DFT results

| Compound | Case | Theory | Remark | Result |
|---|---|---|---|---|
| amorphous In-Ga oxide (In:Ga = 1:2) | O atom (bonded to 1 In and 3 Ga; to 1 In and 2 Ga without the defect; 2.40 Å from the defect) at an O vacancy with one H 2.7 Å away (charge -1; as H on metal; the missing O was bonded to 1 In and 2 Ga; the metals nearest to the vacant site are Ga at 0.8 Å, In at 2.3 Å, Ga at 2.8 Å, Ga at 3.2 Å and Ga at 3.5 Å) | LAK on r²SCAN geometries | such values missed their lab check; a learned potential made the glass; metals trap two of the electrons, and in HSE06 such forms are almost never as stable as charge +1 | ¹⁷O C_Q 4.24 MHz |
| a-GaZnO (Ga:Zn = 1:5) | O atom (bonded to 4 Zn; 2.90 Å from the defect) at an O vacancy holding one H (charge -1; as H on metal; the missing O was bonded to 1 Ga and 3 Zn; nearest metals Ga at 1.7 Å, Zn at 1.8 Å, Zn at 2.3 Å, Zn at 2.6 Å and Zn at 3.1 Å) | LAK on r²SCAN geometries | such values missed their lab check; a learned potential made the glass; it may ionize in a larger cell; metals trap two of the electrons, and in HSE06 such forms are almost never as stable as charge +1 | ¹⁷O C_Q -1.71 MHz |
| amorphous In-Ga-Zn oxide (In:Ga:Zn = 3:1:1) | O atom (bonded to 1 In, 1 Ga and 1 Zn at 1.82 to 2.04 Å), defect-free, quenched sample 5 | HSE06 on r²SCAN geometries | such values missed their lab check; a learned potential made the glass | ¹⁷O C_Q 5.39 MHz |
| a-GaZnO (Ga:Zn = 5:1) | O atom (bonded to 3 Ga; 3.20 Å from the defect) at interstitial H (charge +1; as a hydroxyl; nearest metals Ga at 2.4 Å, Ga at 2.4 Å, Ga at 2.5 Å, Ga at 2.9 Å and Zn at 3.1 Å) | HSE06 on r²SCAN geometries | such values missed their lab check; a learned potential made the glass | ¹⁷O C_Q 5.93 MHz |
| amorphous In-Ga-Zn-O (In:Ga:Zn = 1:1:2) | O atom (bonded to 3 Zn; to 1 In and 3 Zn without the defect; 2.07 Å from the defect) at an O vacancy (charge +2; the missing O was bonded to 4 Zn; nearest metals Zn at 2.2 Å, Zn at 2.5 Å, Zn at 2.6 Å, Ga at 3.3 Å and Ga at 3.6 Å) | LAK on r²SCAN geometries | such values missed their lab check; a learned potential made the glass; the sign means little, as η is near 1 | ¹⁷O C_Q -3.94 MHz |
| a-GaZnO (Ga:Zn = 2:1) | O atom (bonded to 2 Ga and 1 Zn; 2.79 Å from the defect) at interstitial H (charge -1; as H on metal; nearest metals Ga at 1.6 Å, Zn at 2.1 Å, Zn at 2.8 Å, Ga at 2.9 Å and Zn at 3.5 Å) | LAK on r²SCAN geometries | such values missed their lab check; a learned potential made the glass; usually not the lowest form at this charge; includes a lasting rearrangement of the glass | ¹⁷O C_Q 4.38 MHz |
| a-Ga2O3 | O atom (bonded to 3 Ga; 2.58 Å from the defect) at an O vacancy (charge 0; the missing O was bonded to 3 Ga; nearest metals Ga at 1.4 Å, Ga at 1.7 Å, Ga at 2.3 Å, Ga at 3.0 Å and Ga at 3.6 Å) | LAK on r²SCAN geometries | such values missed their lab check; a learned potential made the glass | ¹⁷O C_Q 5.53 MHz |
| a-InZnO (In:Zn = 1:2) | O atom (bonded to 1 In and 3 Zn; 3.76 Å from the defect) at interstitial H (charge -1; as a hydroxyl; nearest metals Zn at 2.3 Å, In at 2.4 Å, Zn at 2.5 Å, Zn at 2.6 Å and In at 3.1 Å) | HSE06 on r²SCAN geometries | such values missed their lab check; a learned potential made the glass; it may ionize in a larger cell; metals trap two of the electrons, and in HSE06 such forms are almost never as stable as charge +1; includes a lasting rearrangement of the glass | ¹⁷O C_Q -2.70 MHz |
| a-GaZnO (Ga:Zn = 1:2) | O atom (bonded to 1 Ga and 2 Zn at 1.84 to 1.98 Å), quenched sample no. 6, free of defects | HSE06 on r²SCAN geometries | such values missed their lab check; a learned potential made the glass | ¹⁷O C_Q 4.47 MHz |
| a-InGaO (In:Ga = 1:5) | O atom (bonded to 1 In and 2 Ga at 1.82 to 2.13 Å), quenched sample no. 6, free of defects | HSE06 on r²SCAN geometries | such values missed their lab check; a learned potential made the glass | ¹⁷O C_Q 5.73 MHz |
| a-InZnO (In:Zn = 2:1) | O atom (bonded to 3 In and 1 Zn; to 3 In and 2 Zn without the defect; 3.79 Å from the defect) at interstitial H (charge +1; as a hydroxyl; nearest metals In at 2.5 Å, In at 2.6 Å, Zn at 2.7 Å, In at 2.8 Å and Zn at 2.9 Å) | LAK on r²SCAN geometries | such values missed their lab check; a learned potential made the glass | ¹⁷O C_Q 1.77 MHz |
| amorphous In-Zn oxide (In:Zn = 1:5) | O atom (bonded to 1 In and 3 Zn; 3.52 Å from the defect) at interstitial H (charge -1; as a hydroxyl; nearest metals Zn at 2.5 Å, Zn at 2.5 Å, Zn at 2.5 Å, Zn at 2.6 Å and Zn at 3.1 Å) | r2SCAN meta-GGA | such values missed their lab check; a learned potential made the glass; it may ionize in a larger cell; metals trap two of the electrons, and in HSE06 such forms are almost never as stable as charge +1 | ¹⁷O C_Q 3.07 MHz; EFG asymmetry parameter η 0.39 |
| amorphous In-Ga-Zn-O (In:Ga:Zn = 3:2:1) | O atom (of a hydroxyl; neighbours Zn at 1.97 Å (which has 5 O), Zn at 2.16 Å (4 O), In at 2.22 Å (6 O); H at 0.984 Å; 0.98 Å from the defect) at interstitial H (charge +1; as a hydroxyl; nearest metals Zn at 2.4 Å, In at 2.5 Å, Zn at 2.5 Å, Ga at 2.6 Å and Zn at 2.7 Å) | r2SCAN meta-GGA | such values missed their lab check; a learned potential made the glass | ¹⁷O C_Q -4.92 MHz; EFG asymmetry parameter η 0.76 |
| amorphous In-Ga-Zn-O (In:Ga:Zn = 1:1:4) | O atom (bonded to 4 Zn; 3.93 Å from the defect) at an O vacancy holding one H (charge +1; as H on metal; the missing O was bonded to 1 In and 2 Zn; nearest metals Zn at 1.7 Å, Zn at 1.7 Å, Zn at 2.8 Å, In at 3.0 Å and In at 3.3 Å) | HSE06 on r²SCAN geometries | such values missed their lab check; a learned potential made the glass; includes a lasting rearrangement of the glass; the sign means little, as η is near 1 | ¹⁷O C_Q -2.92 MHz |
| amorphous In-Ga-Zn-O (In:Ga:Zn = 2:3:1) | O atom (bonded to 2 In, 1 Ga and 1 Zn; 3.89 Å from the defect) at interstitial H (charge -1; as H on metal; nearest metals In at 1.9 Å, In at 2.0 Å, Ga at 3.0 Å, Ga at 3.2 Å and In at 3.4 Å) | HSE06 on r²SCAN geometries | such values missed their lab check; a learned potential made the glass; the structure isn't a minimum in HSE06; usually not the lowest form at this charge; the sign means little, as η is near 1 | ¹⁷O C_Q 1.73 MHz |
| amorphous In-Ga-Zn oxide (In:Ga:Zn = 1:2:1) | O atom (bonded to 1 Ga and 2 Zn; 3.42 Å from the defect) at interstitial H (charge -1; as a hydroxyl; nearest metals Zn at 2.5 Å, Zn at 2.5 Å, Ga at 2.6 Å, Ga at 2.6 Å and Ga at 2.9 Å) | HSE06 on r²SCAN geometries | such values missed their lab check; a learned potential made the glass; metals trap two of the electrons, and in HSE06 such forms are almost never as stable as charge +1; includes a lasting rearrangement of the glass | ¹⁷O C_Q 4.85 MHz |
| amorphous In-Ga-Zn-O (In:Ga:Zn = 1:4:1) | O atom (bonded to 1 In and 2 Ga at 1.83 to 2.24 Å), quenched sample no. 5, free of defects | HSE06 on r²SCAN geometries | such values missed their lab check; a learned potential made the glass | ¹⁷O C_Q 5.98 MHz |
| amorphous In-Ga-Zn-O (In:Ga:Zn = 1:3:6) | O atom (bonded to 2 Ga and 1 Zn; 3.47 Å from the defect) at interstitial H (charge -1; as H on metal; nearest metals Ga at 1.6 Å, Ga at 2.0 Å, Ga at 2.9 Å, In at 3.0 Å and Zn at 3.3 Å) | r2SCAN meta-GGA | such values missed their lab check; a learned potential made the glass; usually not the lowest form at this charge | ¹⁷O C_Q 5.74 MHz; EFG asymmetry parameter η 0.60 |
| a-InGaO (In:Ga = 2:1) | O atom (bonded to 2 In and 1 Ga; 2.72 Å from the defect) at an O vacancy holding one H (charge -1; as H on metal; the missing O was bonded to 2 In and 2 Ga; nearest metals In at 1.9 Å, Ga at 1.9 Å, Ga at 2.1 Å, In at 2.6 Å and Ga at 3.5 Å) | HSE06 on r²SCAN geometries | such values missed their lab check; a learned potential made the glass; metals trap two of the electrons, and in HSE06 such forms are almost never as stable as charge +1 | ¹⁷O C_Q 5.74 MHz |
| amorphous In-Ga-Zn-O (In:Ga:Zn = 2:1:2) | O atom (bonded to 1 Ga and 3 Zn; 2.92 Å from the defect) at an O vacancy (charge +2; the missing O was bonded to 3 In and 1 Zn; nearest metals Zn at 2.0 Å, In at 2.2 Å, In at 2.6 Å, Zn at 2.8 Å and In at 3.2 Å) | r2SCAN meta-GGA | such values missed their lab check; a learned potential made the glass | ¹⁷O C_Q 2.20 MHz; EFG asymmetry parameter η 0.52 |
| amorphous In-Ga oxide (In:Ga = 1:1) | O atom (bonded to 2 In and 2 Ga; to 1 In and 2 Ga without the defect; 2.90 Å from the defect) at interstitial H (charge -1; as a hydroxyl; nearest metals Ga at 2.4 Å, Ga at 2.6 Å, Ga at 2.6 Å, In at 2.7 Å and In at 3.4 Å) | r2SCAN meta-GGA | such values missed their lab check; a learned potential made the glass; metals trap two of the electrons, and in HSE06 such forms are almost never as stable as charge +1 | ¹⁷O C_Q -3.28 MHz; EFG asymmetry parameter η 0.65 |
| amorphous In-Ga-Zn-O (In:Ga:Zn = 1:3:2) | O atom (bonded to 3 Ga; 2.17 Å from the defect) at interstitial H (charge -1; as a hydroxyl; nearest metals Zn at 2.6 Å, Zn at 2.7 Å, Ga at 2.7 Å, In at 2.8 Å and Ga at 2.9 Å) | r2SCAN meta-GGA | such values missed their lab check; a learned potential made the glass; metals trap two of the electrons, and in HSE06 such forms are almost never as stable as charge +1 | ¹⁷O C_Q 5.87 MHz; EFG asymmetry parameter η 0.23 |
| amorphous In-Ga-Zn-O (In:Ga:Zn = 2:1:3) | O atom (bonded to 2 Ga and 1 Zn; to 2 Ga and 2 Zn without the defect; 2.57 Å from the defect) at an O vacancy (charge 0; the missing O was bonded to 1 In, 1 Ga and 2 Zn; nearest metals Zn at 1.6 Å, Zn at 1.6 Å, In at 2.0 Å, Ga at 2.3 Å and Zn at 3.3 Å) | HSE06 on r²SCAN geometries | such values missed their lab check; a learned potential made the glass | ¹⁷O C_Q 5.35 MHz |
| a-InZnO (In:Zn = 1:1) | O atom (bonded to 3 In and 1 Zn; 3.99 Å from the defect) at interstitial H (charge -1; as H on metal; nearest metals In at 1.9 Å, In at 2.0 Å, In at 2.6 Å, In at 3.2 Å and In at 3.5 Å) | LAK on r²SCAN geometries | such values missed their lab check; a learned potential made the glass; usually not the lowest form at this charge | ¹⁷O C_Q -2.36 MHz |
| a-GaZnO (Ga:Zn = 1:1) | O atom (bonded to 1 Ga and 2 Zn at 1.81 to 1.91 Å), quenched sample no. 8, free of defects | r2SCAN meta-GGA | such values missed their lab check; a learned potential made the glass | ¹⁷O C_Q 4.88 MHz; EFG asymmetry parameter η 0.28 |
| a-InZnO (In:Zn = 1:3) | O atom (bonded to 3 In and 1 Zn; 2.72 Å from the defect) at an O vacancy holding one H (charge -1; as H on metal; the missing O was bonded to 1 In and 3 Zn; nearest metals Zn at 1.3 Å, In at 2.0 Å, Zn at 2.1 Å, Zn at 2.3 Å and Zn at 3.1 Å) | r2SCAN meta-GGA | such values missed their lab check; a learned potential made the glass; it may ionize in a larger cell; metals trap two of the electrons, and in HSE06 such forms are almost never as stable as charge +1 | ¹⁷O C_Q 1.62 MHz; EFG asymmetry parameter η 0.64 |
| amorphous In-Ga-Zn-O (In:Ga:Zn = 5:1:3) | O atom (bonded to 1 In, 1 Ga and 2 Zn; 3.12 Å from the defect) at interstitial H (charge +1; as a hydroxyl; nearest metals Zn at 2.4 Å, Ga at 2.4 Å, In at 2.4 Å, In at 2.5 Å and Zn at 2.6 Å) | LAK on r²SCAN geometries | such values missed their lab check; a learned potential made the glass | ¹⁷O C_Q 2.16 MHz |